{"formula": "orthorhombic Al5Ni6Mg", "sg": "Immm", "xc": "DFT (r2SCAN)", "ε2^inter(3 eV)": 11, "ε2^inter(5 eV)": 8.3}
{"formula": "trigonal PtNaRbCl6", "sg": "P312", "xc": "hybrid DFT (HSE06)", "theoretical lowest direct bandgap [eV]": 3.64, "theoretical Eg (with SOC) [eV]": 3.50, "theoretical direct gap Eg,dir with spin-orbit coupling included [eV]": 3.51}
{"formula": "cubic Rb3HPo", "sg": "Pm-3m", "xc": "r2SCAN+rVV10", "average Rb Bader charge [e]": 0.75, "average H Bader charge [e]": -0.76, "average Po Bader charge [e]": -1.49}
{"formula": "trigonal Ta5Cs3O14", "sg": "P31m", "xc": "DFT (r2SCAN)", "electric field gradient Vzz at Cs [×10²¹ V/m²]": 7.88, "asymmetry parameter of the electric field gradient at Cs": 0.70, "magnitude of e²qQ/h at the Cs site [MHz]": 0.654, "highest nuclear quadrupole resonance frequency of cesium [MHz]": 0.133}
{"formula": "orthorhombic In3Pt2Sc2Y", "sg": "Amm2", "xc": "DFT (r2SCAN)", "absorption cross section per particle volume (C_abs/V) for a small sphere immersed in water, 400 to 700 nm [μm²/μm³]": 17, "absorption cross section per particle volume (C_abs/V) for a small sphere immersed in water, 700 to 1350 nm [μm²/μm³]": 4.1}
{"formula": "monoclinic Sc5S2", "sg": "C2/c", "xc": "DFT (r2SCAN)", "ε2^inter(3 eV)": 7.0, "ε2^inter(5 eV)": 6.1}
{"formula": "Ba2SrAs", "sg": "R3m", "xc": "r2SCAN+rVV10", "net spin moment [μ_B/atom]": 0.24}
{"formula": "triclinic AlHg2TlBr4", "sg": "P1", "xc": "r2SCAN+rVV10", "theoretical lowest direct bandgap [eV]": 2.52, "theoretical Eg (with SOC) [eV]": 2.12}
{"formula": "ZnCoF4", "sg": "C2/c", "xc": "r2SCAN+U shifted to the HSE06 gap", "n∞": 1.57, "high-frequency dielectric constant": 2.47, "optical constant n at 589 nm": 1.59, "double refraction at long wavelengths": 0.013, "Δn(589 nm)": 0.013, "Abbe value": 65}
{"formula": "tetragonal Ru2LaBaGe2", "sg": "P4mm", "xc": "DFT (r2SCAN)", "free-carrier plasma energy without interband screening [eV]": 2.32, "lowest plasmon energy [eV]": 12.08, "fraction of incident sunlight absorbed by an opaque specimen [%]": 53, "daylight transmittance of a 10 nm film [%]": 30, "width of the energy range where the principal components of Re ε differ in sign [eV]": 0.00, "mean interband ε″ (800–2500 nm)": 20}
{"formula": "orthorhombic Cs8As2Se", "sg": "Immm", "xc": "r2SCAN+rVV10", "average electron effective mass [mₑ]": 0.36}
{"formula": "Cs3ZnCl5", "sg": "I4/mcm", "xc": "DFT (r2SCAN)", "Eg (r2SCAN, no SOC) [eV]": 5.14}
{"formula": "KBaBiPoO6", "sg": "P21/m", "xc": "hybrid DFT (HSE06)", "theoretical Eg (with SOC) [eV]": 0.00}
{"formula": "monoclinic ReHgO4Cl", "sg": "C2/m", "xc": "r2SCAN+rVV10", "average volume per atom [Å³/atom]": 18.8}
{"formula": "orthorhombic Rb4HCl3", "sg": "Cmmm", "xc": "r2SCAN+rVV10", "c-axis hole effective mass [mₑ]": 3.2}
{"formula": "orthorhombic C4H6MnO5", "sg": "Pna2_1", "xc": "r2SCAN+U+rVV10", "average manganese spin moment with its induced spin polarisation included [μB]": 5}
{"formula": "TlHgMn2Cl8", "sg": "P-1", "xc": "r2SCAN+U+rVV10 shifted to the HSE06 gap", "n∞": 2.84, "high-frequency dielectric constant": 8.05, "optical constant n at 589 nm": 1.96, "double refraction at long wavelengths": 1.623, "Δn(589 nm)": 0.123, "direct absorption onset at α = 1 μm⁻¹ [eV]": 0.53}
{"formula": "PdPtSn4", "sg": "P4/mmm", "xc": "DFT (r2SCAN)", "compression modulus [GPa]": 99}
{"formula": "Th2H2Se3", "sg": "Immm", "xc": "DFT (r2SCAN)", "distance to the convex hull [meV per atom]": 38, "cohesive energy [eV atom⁻¹]": 4.96, "ρ_calc [g cm⁻³]": 8.17, "formation energy with SOC [eV atom⁻¹]": -1.516}
{"formula": "tetragonal Nb4Sr3BaO12", "sg": "P4/mmm", "xc": "DFT (r2SCAN)", "formation energy from the elements [eV atom⁻¹]": -3.10}
{"formula": "monoclinic LiH3S2", "sg": "C2/m", "xc": "r2SCAN+rVV10", "hole eff. mass (19° from bc-plane normal) [mₑ]": 1.1, "hole effective mass along b [mₑ]": 1.3, "hole effective mass at 19° from the c axis [mₑ]": 19}
{"formula": "monoclinic TaSbSe4", "sg": "C2/m", "xc": "r2SCAN+rVV10", "plasma frequency [eV]": 1.91, "root-mean-square Fermi velocity [×10⁵ m/s]": 4.41, "product of resistivity and mean free path [×10⁻¹⁶ Ω m²]": 63.5, "lowest plasma frequency ωp [eV]": 0.68, "maximum plasma frequency [eV]": 2.79, "product of resistivity and electron mean free path along the most favourable axis [×10⁻¹⁶ Ω m²]": 29.8}
{"formula": "triclinic Au4Ag5Mg", "sg": "P-1", "xc": "DFT (r2SCAN)", "silver 4d occupation number per atom": 9.9, "mean energy of the filled silver 4d states measured from the Fermi level [eV]": -4.80, "gold 5d occupation number per atom": 9.8, "mean energy of the filled gold 5d states measured from the Fermi level [eV]": -4.50}
{"formula": "LaEuH5", "sg": "I41md", "xc": "DFT (r2SCAN)", "average La Bader charge [e]": 1.82, "average Eu Bader charge [e]": 1.51, "average H Bader charge [e]": -0.67}